Within DFT-HSE06, PbCu11Zn6AlGe5Se24 (space group P1) is found to have a ρ of 5.43 g cm⁻³ and an energy relative to competing phases of 55 meV atom⁻¹.
Within DFT-r2SCAN, orthorhombic Ce7Y2Pt2Pa2O24 (space group Imm2) is found to have a ρ of 8.12 g cm⁻³, an energy relative to competing phases of 34 meV atom⁻¹ and a cohesive energy of 6.90 eV atom⁻¹.
orthorhombic Tl2Cu2SnSe4 (space group Ibam) was studied in r2SCAN+rVV10, where its ρ equals 7.22 g cm⁻³, its energy relative to competing phases equals 32 meV atom⁻¹, its cohesive energy equals 3.39 eV atom⁻¹ and its electronic density of states at the Fermi level N(EF) equals 0.03 per eV per atom.
Within DFT-r2SCAN, tetragonal Tl4Al6SiO13 (space group I-4c2) is found to have a ρ of 5.27 g cm⁻³, an energy relative to competing phases of 59 meV atom⁻¹ and a cohesive energy of 5.57 eV atom⁻¹.
rhombohedral Sr6Cd2As2Te5 (space group R-3m) was studied in r2SCAN+rVV10, where its ρ equals 5.17 g cm⁻³, its energy relative to competing phases equals 12 meV atom⁻¹ and its cohesive energy equals 3.81 eV atom⁻¹.
Within optB86b-vdW, tetragonal Re2GaGe2 (space group I4/mmm) is found to have a ρ of 13.39 g cm⁻³ and an electronic density of states at the Fermi level N(EF) of 0.484 per eV per atom.
Within DFT-r2SCAN, cubic FeNiGe (space group F-43m) is found to have a ρ of 7.31 g cm⁻³, an energy relative to competing phases of 101 meV atom⁻¹, a cohesive energy of 4.48 eV atom⁻¹ and an electronic density of states at the Fermi level N(EF) of 0.35 per eV per atom.
tetragonal MgTaN2 (space group I41/amd) was studied in r2SCAN+rVV10, where its ρ equals 9.59 g cm⁻³, its energy relative to competing phases equals 72 meV atom⁻¹, its cohesive energy equals 6.29 eV atom⁻¹ and its electronic density of states at the Fermi level N(EF) equals 0.20 per eV per atom.
Within r2SCAN+rVV10, monoclinic CaY3Sb4S12 (space group Pm) is found to have a ρ of 4.31 g cm⁻³, an energy relative to competing phases of 73 meV atom⁻¹, a cohesive energy of 4.41 eV atom⁻¹ and an electronic density of states at the Fermi level N(EF) of 0.20 per eV per atom.
monoclinic CsSeS (space group P21/c) was studied in r2SCAN+rVV10, where its ρ equals 3.94 g cm⁻³ and its cohesive energy equals 3.02 eV atom⁻¹.
tetragonal La4ScAu2Bi (space group I4/mcm) was studied in r2SCAN+rVV10, where its ρ equals 8.50 g cm⁻³, its energy relative to competing phases equals 51 meV atom⁻¹, its cohesive energy equals 4.68 eV atom⁻¹ and its electronic density of states at the Fermi level N(EF) equals 0.59 per eV per atom.
KZn4P3 (space group Cmcm) was studied in DFT-r2SCAN, where its ρ equals 4.29 g cm⁻³, its energy relative to competing phases equals -14 meV atom⁻¹ and its cohesive energy equals 2.53 eV atom⁻¹.
tetragonal Ru2GaGe (space group P4/mmm) was studied in DFT-r2SCAN, where its ρ equals 10.60 g cm⁻³, its energy relative to competing phases equals 8 meV atom⁻¹, its cohesive energy equals 5.12 eV atom⁻¹ and its electronic density of states at the Fermi level N(EF) equals 0.47 per eV per atom.
Within r2SCAN+rVV10, tetragonal Na3VSe4 (space group I-42m) is found to have a ρ of 3.01 g cm⁻³ and a cohesive energy of 3.39 eV atom⁻¹.
As measured, V2O5(H2O)3 (navajoite) has a density of 2.56 g/cm³. Within r2SCAN+D4, monoclinic VO2(OH)·H2O (space group Pc) is found to have a ρ of 2.99 g cm⁻³.
trigonal LiBi4S7 (space group P-3m1) was studied in r2SCAN+rVV10, where its ρ equals 6.09 g cm⁻³, its cohesive energy equals 3.26 eV atom⁻¹ and its electronic density of states at the Fermi level N(EF) equals 0.515 per eV per atom.
Within DFT-r2SCAN, cubic ScZrFe4 (space group F-43m) is found to have a ρ of 6.76 g cm⁻³, an energy relative to competing phases of -11 meV atom⁻¹, a cohesive energy of 4.94 eV atom⁻¹ and an electronic density of states at the Fermi level N(EF) of 0.34 per eV per atom.
KNbO2 (space group P-6m2) was studied in r2SCAN+rVV10, where its ρ equals 5.45 g cm⁻³, its energy relative to competing phases equals -9 meV atom⁻¹ and its cohesive energy equals 5.74 eV atom⁻¹.
Within DFT-r2SCAN, orthorhombic CsTiTaO5 (space group Pnma) is found to have a ρ of 5.91 g cm⁻³, an energy relative to competing phases of -5 meV atom⁻¹ and a cohesive energy of 6.50 eV atom⁻¹.
cubic Zr3MoN4 (space group Pm-3m) was studied in DFT-r2SCAN, where its ρ equals 7.57 g cm⁻³, its energy relative to competing phases equals 116 meV atom⁻¹, its cohesive energy equals 6.73 eV atom⁻¹ and its electronic density of states at the Fermi level N(EF) equals 0.32 per eV per atom.
Within DFT-r2SCAN, orthorhombic KPdNb3O9 (space group Pnc2) is found to have a ρ of 5.34 g cm⁻³, an energy relative to competing phases of 36 meV atom⁻¹ and a cohesive energy of 6.05 eV atom⁻¹.
rhombohedral TiTaN2 (space group R-3m) was studied in DFT-r2SCAN, where its ρ equals 10.58 g cm⁻³, its cohesive energy equals 7.05 eV atom⁻¹ and its electronic density of states at the Fermi level N(EF) equals 0.41 per eV per atom.
Within DFT-HSE06, Sm2Ti2O7 (space group Fd-3m) is found to have a ρ of 6.35 g cm⁻³ and an energy relative to competing phases of 24 meV atom⁻¹.
cubic Sc2Ti6N7 (space group P4332) was studied in DFT-r2SCAN, where its ρ equals 4.96 g cm⁻³, its energy relative to competing phases equals 19 meV atom⁻¹, its cohesive energy equals 6.57 eV atom⁻¹ and its electronic density of states at the Fermi level N(EF) equals 0.26 per eV per atom.